Simulation summary

BiSbTe₃ in P2/m, No. 10, Nb_Bi center, ordered phase of the alloy / r²SCAN+rVV10 / distance from the Nb atom to its nearest neighbour, Te (charge +2) 2.80 Å / displacement of the Nb atom from the lattice site (charge +2) 0.18 Å / distance from the Nb atom to its nearest neighbour, Te (charge +1) 2.81 Å / displacement of the Nb atom from the lattice site (charge +1) 0.18 Å / distance from the Nb atom to its nearest neighbour, Te (charge 0) 2.84 Å / displacement of the Nb atom from the lattice site (charge 0) 0.17 Å